{"compound": "ordered ZnS0.125Se0.875", "space_group": "R3m, No. 160", "system": "neutral S-on-Se antisite (site 7 of 7), relative to the pure elements, supercell of 48 atoms", "method": "PBEsol", "energy of formation [eV]": -0.28}
{"compound": "NbAu2", "space_group": "P6/mmm", "system": "V substituting for Nb, 1 in 9", "method": "r2SCAN+D3(BJ)", "remark": "doubtful", "M_tot per cell [Bohr magnetons]": 1.586}